We ran our DFT code (PBE-D3) on dimethylboron chloride (100 °C) and found that its surface reaction energy on oxide is -0.37 eV, its log10 of the selectivity toward oxide is -3.60 and its log₁₀ of the exposure needed for conformal coating of the hole (Pa·s) is 1.38.
We ran vdW-DF3-opt2 on PbTlPO4 (Pnma, orthorhombic) and found that its density is 7.68 g/cc and its E_hull (compound itself excluded from the hull) is 4 meV atom⁻¹.
We ran our DFT code (PBE-D3) on HF + O=C(O)C(F)Cl (260 °C, 10000 Pa) (remark: the pressure is the additive's, beside 1,000 Pa of HF) and found that its relative contribution of the additive-assisted pathway to the total nitride etch rate is 0.74, its ETS (additive-assisted, on oxide) is -0.01 eV, its log₁₀[ER_nitride/(nm/min)] is 0.10 and its base-10 logarithm of the selectivity for nitride is 3.40.
As measured, NiLu (phase not stated) has a formation enthalpy of -95 kJ/mol (298 K, high temperature calorimetry). When NiLu (Cmcm, orthorhombic) is calculated with GGA-PBE, the ΔHf is -0.49 eV atom⁻¹.
We ran HSE on alpha-tantalum oxyphosphate and found that its calculated minimum direct energy gap is 5.99 eV.
In the lab, AuCd (trigonal, P31m) shows a density of 14.02 g/cm³ (298 K, X-ray density, X-ray diffraction). We ran GGA-PBE on B19 AuCd (Pmma) and found that its density is 13.23 g/cc, its E_hull (compound itself excluded from the hull) is -1 meV atom⁻¹, its cohesive energy per atom is 2.08 eV atom⁻¹ and its total density of states (TDOS) at EF is 0.27 per eV per atom.
We ran HSE on Sn2CsBrCl4 (I4/mcm, tetragonal) and found that its calculated minimum direct energy gap is 3.49 eV.
We ran r²SCAN on BiCd2O6P (Pna2_1, orthorhombic) and found that its ΔHf is -1.80 eV atom⁻¹.
We ran VASP (mBJ) on 0.9 µm of Ga2AsP, doped to 1.5e16 cm⁻³ and found that its BV is 42.2 V and its electron impact ionization threshold is 3.16 eV.
When beryllium-doped BP with a dopant concentration of 10^18.54 cm⁻³, annealed at 700 °C after growth at 1100 °C, an anion share of 1 and a hydrogen partial pressure of 10^−1 bar is calculated with our DFT code (r²SCAN) (remark: in holes, at the solubility limit), the doping limit in cm⁻³ (log10) is 18.01.
When Cd-doped Cu (dilute limit, +0.5 GPa, 500 °C) is calculated with our DFT code (LDA) (remark: positive pressure is hydrostatic tension), the exchange barrier Eex is 0.490 eV, the solute relaxation volume is 8.04 Å^3, the solute tracer diffusion activation energy is 1.96 eV and the log10 of the impurity diffusion coefficient in cm² s⁻¹ is -14.69.
We ran r²SCAN on CdNi4Y (F-43m, cubic) and found that its ΔHf is -0.31 eV atom⁻¹.